DFT-PBEsol predicts that SrSc2TiO6 (P-3m1) has a mean atomic volume of 13 Å3/atom.
PET-OMat-S (machine-learned potential) predicts that CaPd2Sn (P4/mmm) has a mean atomic volume of 20 Å3/atom.